Simulation summary

crystal  symmetry  system  theory  remark  distance from the W atom to its nearest neighbour, N (charge -1) [Å]  displacement of the W atom from the lattice site (charge -1) [Å]
Si2CN4  Aea2  W on Si's site  r2SCAN meta-GGA  this charge state isn't settled  1.96  0.33